Computed values

crystal & space group & system & functional & remark & result \\
\hline
Ti2AlC & P63/mmc & Ga migration by the vacancy mechanism, on Al's site, paired with a vacancy of Al & optB86b-vdW on r2SCAN geometries & not checked against measurements & solute-vacancy binding energy (positive if they attract) 0.06 eV \\
amorphous indium gallium zinc oxide with an atomic ratio of In:Ga:Zn = 1:3:2 & - & O atom (bonded to 1 In, 1 Ga and 2 Zn; 2.85 Å from the defect) at an O vacancy holding one H (charge +1; as H on metal; the missing O was bonded to 2 In and 1 Ga; nearest metals In at 1.9 Å, In at 2.1 Å, Ga at 2.8 Å, Zn at 3.3 Å and Ga at 3.4 Å) & LAK on r2SCAN geometries & such values missed their lab check; a learned potential made the glass & quadrupole coupling C_Q of ¹⁷O -1.96 MHz \\
CoSi₂ & Fm3̄m & CaF2-type, under pure shear stress on (110) along [001] & PBEsol & - & true shear stress (at 1.4% shear strain) 1.34 GPa; true shear stress (at 3.5% shear strain) 3.28 GPa; true shear stress (at 7% shear strain) 6.00 GPa; true shear stress (at 10.5% shear strain) 7.86 GPa \\
ordered Sc₀.₁₂₅Al₀.₈₇₅N & Cm & Cd_Al, alloy with ordered site occupancy, 2a crystallographic site with 4 adjacent nitrogen atoms, 1.91 Å away on average & HSE06 & not checked against measurements & emission width at 300 K (electron capture at charge 0) 0.49 eV \\
α-cristobalite SiO2(101) with 4.9 single silanols per nm² & - & reaction O-Sn(tBu)(NMe2)2* + NH3 → O-Sn(tBu)(NH2)(NMe2)* + HNMe2 (co-reactant's ligand exchange; following O-H* + Sn(tBu)(NMe2)3 → O-Sn(tBu)(NMe2)2* + HNMe2; the grafted Sn is bonded to one O of the surface), 1.63 nm² cell & HSE06-D3(BJ)//r2SCAN+rVV10 & - & calculated gap of the thin slab with its surface states (before the step) 4.94 eV; highest occupied level of the slab (before the step, relative to vacuum) -6.05 eV; lowest unoccupied level of the slab (before the step, relative to vacuum) -1.11 eV; calculated gap of the thin slab with its surface states (at the transition state) 4.64 eV; calculated gap of the thin slab with its surface states (after the step, with any gaseous product gone) 5.10 eV; highest occupied level of the slab (after the step, with any gaseous product gone, relative to vacuum) -6.42 eV \\
abstraction SiCl(CH₃)₃(g) + SiCl₃(g) → Si(CH₃)₃(g) + SiCl₄(g) & - & - & r2SCAN-D4//ωB97X-D3(BJ) & - & reaction enthalpy at 298 K 39.4 kJ/mol \\
Al & Fm3̄m & interstitial S (Sᵢ) diffusion & r2SCAN + harmonic transition-state theory & not checked against measurements; the barrier differs much at the rougher settings that chose the path; most of the impurity would be trapped at vacancies, so a measured diffusivity would be lower & log10 of the diffusivity in m²/s (100 °C) -12.3; log10 of the diffusivity in m²/s (400 °C) -9.6; log10 of the diffusivity in m²/s (800 °C) -8.4; activation energy of diffusion (Arrhenius slope at 400 °C) 0.44 eV; log10 of the diffusion prefactor D0 in m²/s (400 °C) -6.3 \\
monoclinic ZrO₂ & P2₁/c & nearest-neighbor Sc_Zr–Sc_Zr pair, charge -1, spin 1/2, about C1 symmetry, nucleus: O with 2 Zr at 2.04 to 2.13 Å and 1 Sc at 2.06 Å, 2.84 Å from the atom with the most spin & HSE06 & this charge is never the stable one & isotropic ¹⁷O hyperfine coupling a -6.41 MHz; axial ¹⁷O hyperfine coupling b (A∥ = a + 2b) -5.72 MHz; quadrupole coupling eQVzz/h of ¹⁷O -0.87 MHz; field-gradient asymmetry η 0.62; net spin on the atom (in its Voronoi cell) 0.032 electrons; net s spin on the atom (in its PAW sphere) 0.001 electrons \\
β-Ga2O3 & C2/m & Bi on Ga's site, octahedral Ga site, neutral & HSE06 & - & distance from Bi to O (the 3 nearest O) 2.23 Å; stretching force constant between Bi and O (the 3 nearest O) 6.9 eV/Å²; distance from Bi to O (the 4th nearest O) 2.31 Å; stretching force constant between Bi and O (the 4th nearest O) 3.7 eV/Å²; distance from Bi to O (the 5th to 6th nearest O) 2.36 Å; stretching force constant between Bi and O (the 5th to 6th nearest O) 3.1 eV/Å² \\
HF-treated Si(111) (starting termination of one H per top Si, uptake of 3.5 HF per nm²) & - & recoil ejection of H from the surface, H knocked outward at 0° to the surface normal, no atom higher, 1 H-Si bond to the substrate, 1.15 nm² supercell at 0 K & HSE06 on r2SCAN geometries & the same calculation in r2SCAN missed its lab check on differences between elements' cohesive energies & frozen-atom removal energy (to take neutral H far away with every atom frozen) 3.84 eV \\
C_Si substitutional defect near the nitrided SiO₂/4H-SiC(112̄0) interface & - & 0.9 Å into the 4H-SiC from interface 1, at a site bonded to 1 C + 2 N + 1 O & HISS & one site in one model; one charge is only metastable; the same calculation in HSE06 missed its lab check & transition level above valence band of 4H-SiC (+2/+1) -0.47 eV; transition level above valence band of 4H-SiC (-1/-2) 4.51 eV \\
the reaction Ti(CH3)Cl2* → TiCl2* + CH3* on Si/Ti-terminated C54-TiSi2(131) (axes a < b < c) & - & - & r2SCAN+rVV10//rev-vdW-DF2 & this method puts whole depositions too far uphill & reaction energy (each species adsorbed separately) -0.14 eV \\
cubic BN (F-43m) with Ge on 6.25% of the B sites (5.3×10²¹ cm⁻³) & - & periodic array of neutral dopants, at the undoped r2SCAN lattice, no spin-orbit coupling & LAK on r2SCAN geometries & not checked against measurements & shift of the valence band edge on doping (aligned at the host's cores) -0.135 eV; spectral weight kept by the valence band edge 96 %; share of the valence band edge on Ge 1.9 %; shift of the conduction band edge on doping (aligned at the host's cores) -0.498 eV; spectral weight kept by the conduction band edge 97 %; share of the conduction band edge on Ge 16 % \\
the gas-phase abstraction Ru(MeCp)2 + OH → Ru(cyclo[C(CH2)CHCHCHCH])(MeCp) + H2O & - & - & PBE0-D3(BJ)//ωB97X-D3(BJ) & the same calculation in ωB97M-V missed its lab check on transition metals' reaction enthalpies & reaction enthalpy at 298 K -104.0 kJ/mol \\
gas-phase ligand metathesis Ta(N(CH₃)₂)5 + Al(CH₃)₃ → Ta(N(CH₃)₂)4(CH₃) + Al(N(CH₃)₂)(CH₃)₂ & - & - & ωB97X-D3(BJ) & - & reaction entropy at 298 K and 1 bar 14.9 J/(mol K); zero-point contribution to the reaction enthalpy 2.2 kJ/mol \\
oxidation of the germanium model compound Ge(GeH₃)(OH)₂–GeH₃ at its Ge–Ge bond with AcOOH in water & - & multistep oxidation in 1 M etchant with 3 extra explicit solvent waters & PBE0-D3(BJ)/SMD//B3LYP-D4 & this method missed its lab check & Gibbs energy of the first transition state relative to the separated reactants (Ge-O forms and H transfer, 25 °C) 70.5 kJ/mol; Gibbs energy of the intermediate relative to the separated reactants (adduct, 25 °C) 33.0 kJ/mol; Gibbs energy of the second transition state relative to the separated reactants (2 Ge-O bonds form, Ge-Ge breaks and O-O breaks, 25 °C) 83.9 kJ/mol \\
hexagonal La2O3 & P-3m1 & Hf on La's site next to a vacancy of La, charge -1, spin 1/2, about C1 symmetry, nucleus: O with 1 O at 2.20 Å and 5 La at 2.50 to 2.86 Å, with the most spin & r2SCAN on HSE06 geometries & this charge is never the stable one; not fully relaxed & quadrupole coupling eQVzz/h of ¹⁷O -7.58 MHz; net spin on the atom (in its Voronoi cell) 0.507 electrons \\
originally bare a-Al₂O₃ slab with 7.2 S atoms/nm² substituted on O sites & - & reaction O(surface) + 1/2 S2(g) → S(surface) + 1/2 O2(g), 1.11 nm² surface cell & rev-vdW-DF2//r2SCAN+rVV10 & not checked against measurements; a rebuilt layer, which a real surface needn't reach; one patch of a glass that a learned potential made & mean reaction energy (from zero up to this coverage) 2.26 eV \\
amorphous Al2O3 on amorphous InGaZn4O7 & - & O atom (bonded to 2 Al at 1.77 to 1.82 Å and 1 In at 2.32 Å; bonded to the added In; 1.8 Å into the amorphous Al2O3 from the interface) at In on Al's site (charge 0; 2.1 Å into the amorphous Al2O3 from the interface) in a stack & r2SCAN ΔSCF on HSE06 geometries & atoms' shifts narrowly missed their lab check; one small model of the interface & core-level O 1s binding-energy shift (relative to the mean line inside the amorphous Al2O3 without the defect) 0.00 eV \\
4H-SiC & - & nearest-neighbor Fᵢ–Be_Si pair, 4H, q = -1, C1 defect symmetry & PBEsol at r2SCAN's lattice & - & bond length F-C (at the defect) 1.447 Å; bond length Be-F (at the defect) 1.553 Å \\
free-standing (1̄11) slab of monoclinic (P21/c) ZrO₂ with 6 cation layers & - & no adsorbates, 1 Zr → La and 1 O → F per 44 Å² cell, dopants at the outermost cation layer & LDA on r2SCAN+rVV10 geometries & not checked against measurements & solution energy (taking up hexagonal La2O3 and HF and giving off monoclinic ZrO2 and H2O) -2.443 eV per La; change on doping in the vacuum-level step (face near the dopants minus far face) -0.74 eV \\
amorphous oxide of Ga and Zn in the atomic ratio 1:2 & - & Zn atom (bonded to 5 O at 1.96 to 2.19 Å), defect-free, melt-quenched sample 3 & LAK on r2SCAN geometries & such values missed their lab check; a learned potential made the glass & quadrupole coupling C_Q of ⁶⁷Zn 12.3 MHz \\
amorphous oxide of In and Zn in the atomic ratio 5:1 & - & O atom (bonded to 4 In; 2.41 Å from the defect) at interstitial H (charge -1; as H on metal; nearest metals In at 1.9 Å, In at 2.0 Å, In at 2.9 Å, Zn at 3.1 Å and Zn at 3.4 Å) & LAK on r2SCAN geometries & such values missed their lab check; a learned potential made the glass; usually not the lowest form at this charge; the sign means little, as η is near 1 & quadrupole coupling C_Q of ¹⁷O 0.89 MHz \\
ordered Hf₀.₅Zr₀.₅O₂ & Pc & nearest-neighbor Y_Zr–W_Hf pair, polar orthorhombic phase, Hf and Zr in alternate (001) planes, charge -1, spin 1, about C1 symmetry, nucleus: Hf with 7 O at 2.05 to 2.24 Å, 3.52 Å from the atom with the most spin & r2SCAN on HSE06 geometries & hardly checked against measurements for such a metal; the isotropic part lacks core polarization & isotropic ¹⁷⁷Hf hyperfine coupling a 5.28 MHz; axial ¹⁷⁷Hf hyperfine coupling b (A∥ = a + 2b) 0.30 MHz \\
substitutional Sn at a site 2.2 Å below the Ti(0001) surface & - & - & rev-vdW-DF2 & magnetic, but relaxed without spin & height of Sn above the clean surface's top atoms -2.26 Å; displacement of Sn from the lattice site 0.10 Å; distance from Sn to the nearest Ti 2.84 Å; Bader charge of Sn -1.53 e; largest displacement of a host atom 0.13 Å \\
cubic ZnS & - & Mnᵢ & HSE06 & a lower state may be missing; a further charge may be stable; this method missed its lab check & highest stable charge 2 e; lowest stable charge 0.00 e \\
the aqueous cleavage of the Ge-Si bond of Ge(SiH3)2(OH)-SiH3 (a cluster model of SiGe) by OH⁻ with N(CH3)4⁺ & - & 3 further explicit waters, etchant at 1 mol/L, its parts already together, associative path & ωB97M-V/SMD//B3LYP-D4 & this method missed its lab check; no saddle was found, so a constrained structure stands in for it & electronic energy of the second transition state relative to the separated reactants (Ge-Si breaks) 20.5 kJ/mol \\
aqueous conversion of [Cu(C8H4O4)(H2O)2]⁻ (T-shaped, singlet, ligand bound by 1 carboxyl O) to [Cu(C8H4O4)(H2O)]⁻ (linear, singlet, ligand bound by 1 carboxyl O) & - & balanced by liquid water; ligand, in any protonation state: phthalate & PBE0-D3(BJ)/SMD//B3LYP-D4 with no outer waters & not checked against measurements & standard Gibbs energy change at 25 °C -4.5 kJ/mol \\
β-Si3N4(10-10) with 4.5 NH2 and 4.5 NH per nm² & - & etch step (*N)SiF3 + HF(g) + HF(g) → *NH + HF(g) + SiF4(g) (HF breaking the last Si-N back bond, with a second HF as the proton's relay; once the site has reacted with 2 HF; the site also has a dative bond to *NH2), 1.32 nm² cell & HSE06-D3(BJ)//r2SCAN+rVV10 & - & calculated gap of the thin slab with its surface states (before the step) 4.70 eV; highest occupied level of the slab (before the step, relative to vacuum) -5.64 eV; lowest unoccupied level of the slab (before the step, relative to vacuum) -0.94 eV; calculated gap of the thin slab with its surface states (after the step, with any gaseous product gone) 4.51 eV; highest occupied level of the slab (after the step, with any gaseous product gone, relative to vacuum) -5.39 eV; lowest unoccupied level of the slab (after the step, with any gaseous product gone, relative to vacuum) -0.88 eV \\
dissociation of adsorbed H₂ into 2 adsorbed H on Ir(211) precovered with 2.2 hexafluoroacetylacetonate per nm² & - & 1.82 nm² cell, hfac: hexafluoroacetylacetonate & harmonic transition-state theory on r2SCAN+rVV10//rev-vdW-DF2 & the same calculation in rev-vdW-DF2 missed its lab check on clean surfaces' barriers; the saddle is mainly another motion than the bond's breaking & log10 of the backward rate constant in s⁻¹ (300 °C, per site at unit coverages) 4.9 \\
pristine Co(0001) & - & Cl atom (bonded to Mo) of intact adsorbed MoOCl4, surface coverage 1.19 nm⁻² & RPBE ΔSCF on r2SCAN+rVV10 geometries & not checked against measurements; at best metastable, as a reacted form is lower; a charge-transfer final state, so the main line may lie higher & core-level Cl 2p3/2 binding-energy shift (relative to Cl bonded to Mo in gaseous MoOCl4, after adding the adsorbate-free surface's work function) -3.16 eV \\
solid Ce(dmap)4 & - & molecular crystal, P6122, Z = 6 (primitive cell) & rev-vdW-DF2 & - & density 1.391 g/cm³; lattice constant a 9.896 Å; lattice constant c 46.333 Å \\